{"formula": "BaCu6Ga6", "sg": "P4/mbm", "xc": "DFT-r2SCAN", "density [g/cm3]": 7.45, "cohesive energy per atom [eV per atom]": 3.48, "density of states at the Fermi level [per eV per atom]": 0.252}
{"formula": "Fe2Ti8O19", "sg": "C2/m", "xc": "r2SCAN+U", "rigidity modulus [GPa]": 103, "Young's modulus (Y) [GPa]": 268}
{"formula": "Fe2 Mn1 V3", "sg": "P-3m1, no. 164", "case": "j: 0.64, double counting: fixed, bands: pbesol, kelvin: 600", "xc": "PBEsol+DMFT at 600 K with J = 0.64 eV and a fixed double counting, paramagnetic", "PM-state E_gap (DMFT) [eV]": 0.0, "DMFT mass enhancement 1/Z": 1.75, "Sommerfeld coefficient γ per formula unit from DMFT [mJ/(mol K²)]": 66.7, "largest persistent on-site moment along one axis in the paramagnetic DMFT solution [μB]": 0.75, "largest equal-time local moment along one axis in DMFT [μB]": 1.93}
{"formula": "ordered Cs0.25K0.5Li0.25Ge0.75Si0.25", "sg": "Pnma, no. 62", "xc": "DFT-HSE06", "computed min. direct gap [eV]": 1.93, "computed SOC-corrected band gap [eV]": 1.85}
{"formula": "Mn3 Ta1 Zr3", "sg": "P6mm, no. 183", "xc": "DFT-r2SCAN", "volume per atom [A^3/atom]": 18.2}
{"formula": "Fe2Ga2Te5", "sg": "Pmn21", "xc": "r2SCAN+rVV10", "maximum on-site magnetic moment [μB]": 3.19, "μ_0M [T]": 0.00, "energy of the lowest non-ferromagnetic order relative to the ferromagnetic state [meV per magnetic atom]": -123}
{"formula": "Al2 Fe1 Pd1", "sg": "Fm-3m, no. 225", "case": "double counting: fixed, bands: pbesol, kelvin: 600", "xc": "PBEsol+DMFT at 600 K with a fixed double counting, paramagnetic", "PM-state E_gap (DMFT) [eV]": 0.0, "DMFT mass enhancement 1/Z": 2.49, "Sommerfeld coefficient γ per formula unit from DMFT [mJ/(mol K²)]": 14.5, "largest persistent on-site moment along one axis in the paramagnetic DMFT solution [μB]": 0.86, "largest equal-time local moment along one axis in DMFT [μB]": 1.82}
{"formula": "Co1 Er4 Mg1", "sg": "F-43m, no. 216", "xc": "r2SCAN+DMFT at 600 K with a fixed double counting, paramagnetic", "remark": "4f levels left out", "PM-state E_gap (DMFT) [eV]": 0.0, "DMFT mass enhancement 1/Z": 1.02}
{"formula": "Ge1 S3 Sn1", "sg": "P2_1/m, no. 11", "xc": "r2SCAN+rVV10", "magnetic moment [μ_B/atom]": 0.00}
{"formula": "ordered AlTe0.5S2.5", "sg": "P1, no. 1", "xc": "r2SCAN+rVV10", "density [g/cm3]": 2.96, "energy relative to competing phases [meV/atom]": 54, "cohesive energy per atom [eV per atom]": 3.91}
{"formula": "Cu1 In12 La4", "sg": "Im-3m, no. 229", "xc": "DFT-r2SCAN", "enthalpy of formation [eV per atom]": -0.55}
{"formula": "SnTe (tin telluride)", "sg": "R-3m, no. 166", "xc": "r2SCAN+rVV10", "enthalpy of formation [eV per atom]": -0.26, "measured": "SnTe (cubic, Fm-3m): formation enthalpy -61.1 kJ/mol"}
{"formula": "Ag4 O5 Ru1", "sg": "P4/mbm, no. 127", "xc": "DFT-HSE06", "density [g/cm3]": 7.35}
{"formula": "InSe", "sg": "I4/mmm", "xc": "DFT-r2SCAN", "volume per atom [A^3/atom]": 25.0}
{"formula": "Fe2 O7 V2", "sg": "C2/c, no. 15", "xc": "r2SCAN+U", "maximum altermagnetic spin splitting [eV]": 0.20, "avg. altermagnetic splitting ΔE_avg [eV]": 0.019, "energy of the lowest non-altermagnetic order relative to the lowest altermagnetic order [meV per magnetic atom]": 1.6}
{"formula": "O5 Si2 Sn1", "sg": "P-1, no. 2", "xc": "r2SCAN+rVV10", "computed band gap [eV]": 3.29}